Computed values

rev-vdW-DF2 run on reaction Cu(dmap)2* → Cu(CH3N(CH3)CH2C(CH3)O)(dmap)* + H* on Al-terminated θ-CuAl2(001) precovered with 1.6 dmap per nm², 1.83 nm² cell, dmap: 1-dimethylamino-2-propoxide (remark: this method missed its lab check on clean surfaces' barriers; the layer rearranges into a higher form than its reference, and a lower one may exist) finished: activation energy from the adsorbed reactant = 1.28 eV, energy of the activated complex relative to the reactant in the gas phase = -2.12 eV
r²SCAN+rVV10 run on hydrogenated amorphous silicon carbide (SiC:H) with 42% H (modelled as Si40C44H60), reaction Si-H + HCl → Si-Cl + H2 of one molecule with one Si-H bond, at one 1.51 Å bond picked as typical, with the attacked Si bonded to 1 H and 3 C, and the leaving H to 1 Si (remark: this method missed its lab check on reaction energies; the glass is a bond-switching model) finished: reaction energy ΔE (from the isolated molecule and bare glass, byproduct released as gas, negative if favorable) = -0.22 eV
RPBE//rev-vdW-DF2 run on wurtzite AlN [P63mc] (remark: not checked against measurements) finished: formation energy per atom = -1.21 eV atom⁻¹ [experiment: formation enthalpy -75 kcal/mol (298 K)]
transition-state theory on optB88-vdW//r²SCAN+rVV10 run on bare Ru(0001), reaction Ru(tmm)(CO)3 → C7H5O3Ru* + H* (by C-H scission; Ru(tmm)(CO)3 = tricarbonyl(trimethylenemethane)ruthenium) at a full inhibitor layer of butanethiol (bound by BuSH → C4H9S* + ½ H2; 5.7 per nm²), less one molecule per cell,, 1.57 nm² cell, gas at 10 Pa (remark: not checked against measurements; an unconfirmed saddle; assumes that the H is carried off; with estimated vibrations) finished: log10 of the site-normalised net rate (s⁻¹) at 150 °C, parallel reactions not considered = -8.0, log10 of the site-normalised net rate (s⁻¹) at 250 °C, parallel reactions not considered = -6.7, log10 of the site-normalised net rate (s⁻¹) at 350 °C, parallel reactions not considered = -5.8
PBEsol on rescaled r²SCAN geometries run on IrSi [Pnma, #62], free-standing 0.63 nm thick (001) film, 8 atomic layers thick, terminated on each side by Si 0.89 Å above the next Ir plane before relaxation, current in the [100] direction at 300 K (remark: not checked against measurements) finished: ballistic conductance normalised to width = 1.77 G₀/nm, ballistic electrical conductance divided by cross-section area = 0.219 ×10¹⁵ S/m², area-normalized ballistic conductance relative to bulk = 1.09, (σ/τ)/(σ/τ)_bulk at equal constant τ = 1.38
rev-vdW-DF2 run on substitutional Ni at the Ru site 4.2 Å below the Ru/Si-terminated (110) surface of CsCl-type RuSi finished: h_Ni above the clean-surface top atomic plane = -4.28 Å, off-site relaxation distance of nickel = 0.04 Å, closest nickel–silicon contact distance = 2.51 Å, closest nickel–ruthenium contact distance = 2.83 Å, atoms-in-molecules (AIM) charge of nickel = -0.18 e, maximal displacement magnitude among host atoms = 0.11 Å
ωB97M-V/C-PCM//B3LYP-D4 run on aqueous cleavage of the As-O bond of As(OH)2-OAs(OH)2 (a cluster model of the native oxide of a III-V compound of As) by H3PO4, 1 M etchant, +3 explicit H2O, direct reaction, no adduct formed (remark: this method missed its lab check) finished: largest free energy barrier at 25 °C measured from the reactants or any preceding minimum = 60.9 kJ/mol, log10(k_Eyring/s⁻¹) per bond at 25 °C with 1 mol/L etchant = 2.1
RPBE//rev-vdW-DF2 run on MoF₅(g) + 5/4 CH₃OH(g) → Mo(s) + 5/4 CO(g) + 5 HF(g) (remark: this method missed its lab check, putting depositions too far uphill) finished: electronic contribution to the reaction energy = 2.46 eV, free energy change of the reaction at 200 °C, 1 bar of each gas = -0.20 eV, free energy change of the reaction at 300 °C, 1 bar of each gas = -0.71 eV, free energy change of the reaction at 400 °C, 1 bar of each gas = -1.22 eV
r²SCAN with HSE06 band edges run on rutile SnO₂, tungsten interstitial (Wᵢ) (remark: a lower state may be missing; spin-orbit coupling matters here, and is left out; less sure for a partly filled d or f shell; an unsure finite-size correction; the host's gap may be too narrow) finished: (+4/+3) CTL above the VBM = 2.06 eV, (+4/+3) CTL below the CBM = 0.79 eV
r²SCAN-D4//ωB97X-D3(BJ) run on the gas-phase dissociative ionization e⁻ + Mo(C4H6) → Mo + 1,3-C4H6⁺ + 2 e⁻, ligand: butadiene (remark: not checked against measurements; a ground state's spin is unsure) finished: thermodynamic threshold energy at 0 K = 9.72 eV
LAK + Boltzmann transport with a constant relaxation time run on Hf₂Pd [Fd3̄m, #227], cell and coordinates from the r²SCAN meta-GGA (remark: the same calculation in r2SCAN missed its lab check on Hall coefficients for a constant mean free path; it has a gap, or nearly one, in some functional, so may be no metal) finished: ordinary Hall coefficient R0 in the weak-field limit at 295 K (negative for electron-like carriers) = 17.5 ×10⁻¹⁰ m³/C
transition-state theory on r²SCAN-D4//PBE0-D3(BJ) run on gas-phase reaction Al(NEt2)3 + H2O → Al(NEt2)2(OH) + HNEt2 (remark: not checked against measurements; the saddle lies below the separated products; the reactants first form a complex; the barrier from the reactants' complex may be much higher) finished: common logarithm of the pseudo-unimolecular rate constant in s⁻¹ at 400 °C with the co-reactant at 100 Pa = 6.6